DFT results

| Compound | System | Theory | Remark | Result |
|---|---|---|---|---|
| gas-phase dissociative electron attachment e⁻ + AlCl2(NHMe) → AlCl2 + NHMe⁻ | - | ωB97M-V//ωB97X-D3(BJ) | not checked against measurements | thermodynamic threshold energy at 0 K 3.93 eV |
| bare TiN(100) | MoCl5 adsorbed on a full inhibitor layer of benzotriazole (bound by benzotriazole → C6H4N3* + ½ H2; 5.0 per nm²), 1.78 nm² cell | rev-vdW-DF2//r2SCAN+rVV10 | not checked against measurements; its electronic state is in doubt; the adsorbed precursor is ionized, so this holds only at about one per cell | ΔE_ads for the molecularly adsorbed state (negative = stable) -0.96 eV |
| theta-Al2O3 (010) slab model (space group C2/m, 12 cation layers, no substrate) | indexed with a = 11.8 Å, b = 2.9 Å, c = 5.6 Å, no adsorbates | r2SCAN+rVV10 | not checked against measurements | tensile surface stress along the 5.61 Å in-plane lattice vector (compression negative) -1.56 N/m; surface stress component perpendicular to the 5.61 Å axis (positive in tension) 0.45 N/m; unsigned shear surface stress along the cell's 5.61 Å side 0.70 N/m |
| [TaF4(OH)2]⁻ dissolved in water | octahedral, S = 0 | ωB97M-V/SMD//B3LYP-D4 with no outer waters | - | highest occupied MO energy -11.455 eV; LUMO energy (may be a diffuse state) 0.896 eV; continuum-model energy of solvation -258.4 kJ mol⁻¹; magnitude of the dipole moment with the center of mass as origin 6.82 D |
| polar o-phase ZrO2 with Ce replacing 12.5% of the cations plane by plane, in adjacent cation planes normal to its b axis | stress-free Zr28Ce4O64 supercell, uniform polarization switching through the Pbcm phase, oxygen passing through the cation planes | r2SCAN+rVV10 | this method missed its lab check; real films switch at far lower fields | intrinsic coercive field from the maximum slope of the switching path, forward 12.6 MV/cm; backward intrinsic coercive field (maximum-slope estimate from the switching path) 12.6 MV/cm |
| a-HfO2 with a surface OH coverage of 6.7 per nm² | reaction SiPh(OMe)3 → SiPh(OMe)2* + OMe* (SiPh(OMe)3 = trimethoxy(phenyl)silane), 1.19 nm² supercell | r2SCAN+rVV10 | one patch of a glass that a learned potential made; other bonds change too | product-state length of the newly formed Si–O bond 1.62 Å; product-state length of the newly formed O–Hf bond 2.02 Å |
| BuSH adsorbed on Ir(111), with a quarter layer of O in fcc hollows (2×2) | adsorbed as the whole molecule, 0.98 per square nanometre | r2SCAN+rVV10 | - | adsorbate charge state from Bader charge analysis (net charge, electron gain negative) 0.29 e; ΔΦ -1.13 eV |
| amorphous InGaZnO_x (In/Ga/Zn molar ratio 4/1/1) | O atom (of a hydroxyl; neighbours In at 2.07 Å (which has 5 O), In at 2.16 Å (6 O); H at 0.999 Å; 1.0 Å from the defect) at interstitial H (charge +1; as a hydroxyl; nearest metals In at 2.7 Å, In at 2.8 Å, In at 2.9 Å, In at 3.0 Å and In at 3.1 Å) | r2SCAN | such values missed their lab check; a learned potential made the glass; includes a lasting rearrangement of the glass | ¹⁷O quadrupolar coupling constant C_Q -4.92 MHz; asymmetry parameter η of the electric field gradient tensor 0.72 |
| star-C4 adsorbed on Al-terminated Al3Ta(110) | star-C4: three bare carbon atoms around a fourth | rev-vdW-DF2 | - | shortest interfacial C–Al bond, adsorbate C to surface Al 1.89 Å; shortest interfacial C–Ta bond, adsorbate C to surface Ta 2.24 Å; longest C-C bond length in the adsorbate 1.46 Å |
| reduced-density amorphous InGaZnO4 (ρ = 4.75 g cm⁻³) | O atom (neighbours Zn at 1.83 Å (which has 3 O), Ga at 1.88 Å (4 O), In at 2.08 Å (4 O); 3.21 Å from the defect) at an O vacancy (charge +2; the missing O was bonded to 2 In and 1 Zn; nearest metals Zn at 2.4 Å, Zn at 2.8 Å, In at 2.9 Å, Ga at 3.9 Å and Zn at 4.0 Å) | LAK with a full core hole on r2SCAN geometries | such values missed their lab check; a learned potential made the glass; includes a lasting rearrangement of the glass | O K-edge absorption onset shift relative to the same atom without the defect -0.13 eV; O K-edge XANES centroid shift (same atom, with defect minus without) 0.08 eV |
| gaseous HiPr-amd | name: N,N'-diisopropylacetamidine | r2SCAN-D4//ωB97X-D3(BJ) | this method's mean absolute error is over its lab check's limit | IE_v 7.68 eV |
| Si(100)-(2×1):H with one H per dimer atom | reaction Si-H* + HfI4 → Si-I* + HfHI3, 1.18 nm² slab cell, gas phase at 10 Pa | transition-state theory on optB88-vdW//r2SCAN+rVV10 | not checked against measurements | Arrhenius-form activation energy for release of the gaseous product from the surface at 250 °C 0.82 eV; log10 k in s⁻¹ for the product desorption step at 250 °C 10.4 |